Li2HgSnS2Se2 in Fmm2 by DFT (LDA) => electron effective mass 0.15 mₑ
HgK₂SiTe₄ in #121, uniaxially strained by +1.5% along [001] by DFT (r2SCAN) => electron effective mass 0.36 mₑ